Calculated properties

Ir2 Pt2 Rh1 in C2/m was studied in r²SCAN, where its elastic constant C46 equals -2.5 GPa.
Within r²SCAN, Ni1 Pd1 Rh4 in P4/mmm is found to have an elastic constant C11 of 411 GPa, an elastic constant C12 of 109 GPa, an elastic constant C13 of 166 GPa, an elastic constant C33 of 288 GPa, an elastic constant C44 of 133 GPa and an elastic constant C66 of 80.9 GPa.
BaS2O7 in P-1 was studied in r²SCAN, where its elastic constant C44 equals 17.3 GPa, its elastic constant C55 equals 10.2 GPa, its elastic constant C66 equals 3.9 GPa, its elastic constant C14 equals -7.3 GPa, its elastic constant C15 equals -1.0 GPa and its elastic constant C16 equals -1.1 GPa.
Ba3RuO6 in P21/c was studied in r²SCAN, where its elastic constant C11 equals 139 GPa, its elastic constant C12 equals 104 GPa, its elastic constant C13 equals 67.5 GPa, its elastic constant C22 equals 126 GPa, its elastic constant C23 equals 52.0 GPa and its elastic constant C33 equals 165 GPa.